We ran RPBE on r²SCAN geometries on an extra Ir atom in amorphous Ta50N32O18 (relaxed from the largest voids, mean over sites) (remark: the same calculation in r2SCAN missed its lab check; a learned potential made the glass; the glass settled further at some sites; single hops understate the barrier to diffusion) and found that its lowest single-hop migration barrier is 1.59 eV and its solution energy at the saddle point of the lowest-barrier hop, relative to bulk Ir is 2.66 eV. When an additional tin atom in the amorphous TiSi matrix (relaxed from the largest voids, site-averaged) is calculated with DFT (r2SCAN) (remark: this method missed its lab check; a learned potential made the glass; other atoms move most in some hops; single hops understate the barrier to diffusion), the lowest single-hop migration barrier is 1.71 eV and the solution energy at the saddle point of the lowest-barrier hop, relative to bulk Sn is 2.99 eV.